| crystal | method | remark | result |
|---|---|---|---|
| InAlAs (68.75% In)/In₀.₉₃₇₅Ga₀.₀₆₂₅As₀.₄₃₇₅P₀.₅₆₂₅ heterojunction on a (001) InP substrate | HSE06 with spin–orbit coupling | - | conduction band offset (second layer relative to the first layer) -0.160 eV; valence band offset (first layer relative to the second layer) 0.078 eV; calculated bandgap of the first layer 1.003 eV; calculated bandgap of the second layer 0.921 eV |
| In0.5Ga0.5P0.375Sb0.625/In0.9375Al0.0625P0.75Sb0.25 on GaAs0.1875Sb0.8125(001) | HSE06 with spin–orbit coupling | - | conduction band offset (second layer relative to the first layer) -0.190 eV; valence band offset (first layer relative to the second layer) 0.395 eV; calculated bandgap of the first layer 0.615 eV; calculated bandgap of the second layer 0.820 eV |
| AlAsSb (75% Sb)/InAlAs (43.75% In) heterojunction on a (001) InP substrate | HSE06 with spin–orbit coupling | - | conduction band offset (second layer relative to the first layer) -0.289 eV; valence band offset (first layer relative to the second layer) 0.554 eV; calculated bandgap of the first layer 1.263 eV; calculated bandgap of the second layer 1.528 eV |
| GaAsP (18.75% P)/AlGaAs (81.25% Al) heterojunction on a (001) GaAs substrate | HSE06 with spin–orbit coupling | - | conduction band offset (second layer relative to the first layer) 0.091 eV; valence band offset (first layer relative to the second layer) 0.416 eV; calculated bandgap of the first layer 1.459 eV; calculated bandgap of the second layer 1.967 eV |
| β-Ga₂O₃/β-AlIn₀.₂₅Ga₀.₇₅O₃ heterojunction on a (001) β-AlIn₀.₂₅Ga₀.₇₅O₃ substrate | a dielectric-dependent hybrid with spin–orbit coupling | - | conduction band offset (second layer relative to the first layer) 0.517 eV; calculated bandgap of the first layer 5.100 eV; calculated bandgap of the second layer 5.753 eV |
| In₀.₃₇₅Al₀.₃₇₅Ga₀.₂₅N/In₀.₂₅Al₀.₃₇₅Ga₀.₃₇₅N heterojunction on a (0001) In₀.₁₂₅Ga₀.₈₇₅N substrate | HSE06 with spin–orbit coupling | - | conduction band offset (second layer relative to the first layer) 0.322 eV; calculated bandgap of the first layer 2.505 eV; calculated bandgap of the second layer 2.910 eV |
| KTa₀.₂₅Nb₀.₇₅O₃/KTaO₃ heterojunction on a (001) SrTiO₃ substrate | a dielectric-dependent hybrid with spin–orbit coupling | this method failed a lab check: barrier for electrons | conduction band offset (second layer relative to the first layer) 0.579 eV |
| β-Al₁.₅In₀.₂₅Ga₀.₂₅O₃/β-Al₀.₅In₀.₂₅Ga₁.₂₅O₃ heterojunction on a (2̄01) β-Al₁.₂₅In₀.₂₅Ga₀.₅O₃ substrate | a dielectric-dependent hybrid with spin–orbit coupling | - | conduction band offset (second layer relative to the first layer) -0.747 eV; calculated bandgap of the first layer 6.329 eV; calculated bandgap of the second layer 5.242 eV |
| InAlSb (87.5% In)/InAlSb (62.5% In) heterojunction on a (110) InSb substrate | HSE06 with spin–orbit coupling | - | conduction band offset (second layer relative to the first layer) 0.157 eV; valence band offset (first layer relative to the second layer) 0.055 eV; calculated bandgap of the first layer 0.216 eV; calculated bandgap of the second layer 0.428 eV |
| SiSn (3.125% Sn)/SiGe (12.5% Ge) heterojunction on a (001) Si substrate | HSE06 with spin–orbit coupling | - | conduction band offset (second layer relative to the first layer) 0.044 eV; valence band offset (first layer relative to the second layer) 0.007 eV; calculated bandgap of the first layer 0.971 eV; calculated bandgap of the second layer 1.022 eV |
| β-AlGaO₃/β-(Al₀.₇₅Ga₀.₂₅)₂O₃ heterojunction on a (001) β-AlGaO₃ substrate | a dielectric-dependent hybrid with spin–orbit coupling | - | conduction band offset (second layer relative to the first layer) 0.380 eV; calculated bandgap of the first layer 6.349 eV; calculated bandgap of the second layer 6.909 eV |
| InAsP (56.25% P)/InAlP (81.25% In) heterojunction on a (110) InP substrate | HSE06 with spin–orbit coupling | - | conduction band offset (second layer relative to the first layer) 0.332 eV; valence band offset (first layer relative to the second layer) 0.362 eV; calculated bandgap of the first layer 0.919 eV; calculated bandgap of the second layer 1.614 eV |
| InP/In₀.₆₂₅Al₀.₃₇₅As₀.₈₁₂₅Sb₀.₁₈₇₅ heterojunction on a (001) InP substrate | HSE06 with spin–orbit coupling | - | conduction band offset (second layer relative to the first layer) 0.077 eV; valence band offset (first layer relative to the second layer) -0.568 eV; calculated bandgap of the first layer 1.384 eV; calculated bandgap of the second layer 0.893 eV |
| SrTiO₃/K₀.₅Ag₀.₅Ta₀.₅Nb₀.₅O₃ heterojunction on a (001) SrTiO₃ substrate | a dielectric-dependent hybrid with spin–orbit coupling | this method failed a lab check: barrier for electrons | conduction band offset (second layer relative to the first layer) -0.319 eV |
| SiGe (71.875% Ge)/Si heterojunction on a (001) Si substrate | HSE06 with spin–orbit coupling | - | conduction band offset (second layer relative to the first layer) -0.260 eV; valence band offset (first layer relative to the second layer) 0.753 eV; calculated bandgap of the first layer 0.630 eV; calculated bandgap of the second layer 1.123 eV |
| Zn₀.₉₃₇₅Cd₀.₀₆₂₅S₀.₁₈₇₅Se₀.₈₁₂₅/HgMgS (12.5% Hg) heterojunction on a (001) GaAs substrate | HSE06 with spin–orbit coupling | - | conduction band offset (second layer relative to the first layer) -0.005 eV; valence band offset (first layer relative to the second layer) 1.077 eV; calculated bandgap of the first layer 2.344 eV; calculated bandgap of the second layer 3.415 eV |